First-principles data

When TiAlCu2 in P4mm is calculated with MACE-MPA-0 (machine-learned potential), the G_VRH is 51.41 GPa, the Young's modulus (Voigt–Reuss–Hill average) is 135.9 GPa, the stiffness matrix element C11 is 157.4 GPa, the stiffness matrix element C12 is 106.0 GPa, the stiffness matrix element C13 is 115.0 GPa and the stiffness matrix element C33 is 156.5 GPa.
We ran PET-MAD-S 1.6 (machine-learned potential) on SrSnSe2 in Imma and found that its G_VRH is 28.48 GPa, its Young's modulus (Voigt–Reuss–Hill average) is 71.21 GPa, its maximum zone-centre phonon frequency ω_max of the modelled cell is 167.9 1/cm, its energy relative to the R-3m ordering is -23.38 meV atom⁻¹, its Hill-averaged Poisson ratio is 0.250 and its vL (polycrystal) is 4.066 km/s.